{"formula": "ordered Cd0.25Hg0.75Te (11-20)", "sg": "R3m, rhombohedral", "case": "6.9 Å thick film", "xc": "HISS", "E_vac − E_CBM [eV]": 3.83}
{"formula": "GaP (001)", "sg": "P4_2/mnm, tetragonal", "case": "3.8 Å thick film", "xc": "DFT-PBEsol", "E_vac − E_CBM [eV]": 3.74, "experiment": "GaP (F-43m): electron affinity = 4 eV (300 K)"}
{"formula": "TlGaSe2", "sg": "I4/mcm", "case": "(100) surface, 11.9 Å film", "xc": "MS1", "E_vac − E_CBM [eV]": 5.02}
{"formula": "LaVO4", "sg": "I41/a", "case": "(001) surface, 5.9 Å film", "xc": "r²SCAN+SOC", "E_vac − E_CBM [eV]": 3.31}
{"formula": "Mg3BN3 (0001)", "sg": "P6_3/m, hexagonal", "case": "8.9 Å thick film", "xc": "DFT-HSE06", "E_vac − E_CBM [eV]": 2.45}
{"formula": "GaAl3P3As (11-20)", "sg": "P3m1, trigonal", "case": "5.8 Å thick film", "xc": "DFT-HSE06", "E_vac − E_CBM [eV]": 4.29}
{"formula": "Cu2ZnI4 (101)", "sg": "I-42m, tetragonal", "case": "21.3 Å thick film", "xc": "r²SCAN+D3(BJ)-ATM", "E_vac − E_CBM [eV]": 3.03}
{"formula": "YHOSe (100)", "sg": "P2_1/m, monoclinic", "case": "20.6 Å thick film", "xc": "DFT-HSE06", "E_vac − E_CBM [eV]": 2.57}
{"formula": "TlCuS", "sg": "P4/nmm, tetragonal", "case": "2D slab, 1 monolayer", "xc": "rVV10", "E_vac − E_CBM [eV]": 2.79}
{"formula": "InSn2Te3 (11-20)", "sg": "P-3m1, trigonal", "case": "8.8 Å thick film", "xc": "DFT-HSE06", "E_vac − E_CBM [eV]": 4.16}
{"formula": "trigonal K2SiH6 (11-20)", "case": "7.9 Å thick film", "xc": "DFT-HSE06", "E_vac − E_CBM [eV]": 2.17}
{"formula": "NaPdO6I (11-20)", "sg": "P312, trigonal", "case": "7.7 Å thick film", "xc": "DFT-r2SCAN", "E_vac − E_CBM [eV]": 6.44}
{"formula": "BaMgF4 (010)", "sg": "Cmcm, orthorhombic", "case": "21.6 Å thick film", "xc": "r²SCAN-L", "E_vac − E_CBM [eV]": 1.08}
{"formula": "InSiS3", "sg": "C2/m", "case": "sheet, 2 layers", "xc": "mTASK", "E_vac − E_CBM [eV]": 3.80}
{"formula": "Cs2Se", "case": "(010) surface slab, about 10 Å thick, with potassium in place of the outermost cesium", "xc": "MS-B86bl", "E_vac − E_CBM [eV]": 0.95}
{"formula": "GeTe (110)", "sg": "P4/m, tetragonal", "case": "13.8 Å thick film", "xc": "HISS", "E_vac − E_CBM [eV]": 4.39, "experiment": "GeTe (R3m): electron affinity = 4.2 eV (2e+20 carriers per cm³, from Al-Al2O3-GeTe junction, tunnelling)"}
{"formula": "LaLuO3 (11-20)", "sg": "P3m1, trigonal", "case": "7.5 Å thick film", "xc": "AM05", "E_vac − E_CBM [eV]": 0.68}
{"formula": "beta2-Na2ThF6 (10-10)", "case": "20.7 Å thick film", "xc": "DFT-r2SCAN", "E_vac − E_CBM [eV]": 1.04}
{"formula": "YFBr2", "case": "2D slab", "xc": "GAM", "E_vac − E_CBM [eV]": 3.60}
{"formula": "Na3BrI2 (110)", "sg": "I4/mmm, tetragonal", "case": "15.7 Å thick film", "xc": "DFT-HSE06", "E_vac − E_CBM [eV]": 1.93}
{"formula": "Na4CdAs2 (11-20)", "sg": "R-3m, rhombohedral", "case": "12.8 Å thick film", "xc": "DFT (LDA)", "E_vac − E_CBM [eV]": 3.61}
{"formula": "alpha-PbCl2-type MnF2 (001)", "case": "6.9 Å thick film", "xc": "r²SCAN+rVV10", "remark": "not the ground state", "E_vac − E_CBM [eV]": 3.44}
{"formula": "MnBiS2Br (100)", "sg": "C2/m, monoclinic", "case": "6.2 Å thick film", "xc": "HISS", "remark": "not the ground state", "E_vac − E_CBM [eV]": 3.79}
{"formula": "CsLiPbSe2", "case": "(001) film, about 10 Å thick (on the ordered crystal's own axes), with Tl for the outermost Cs", "xc": "HSE12", "E_vac − E_CBM [eV]": 3.35}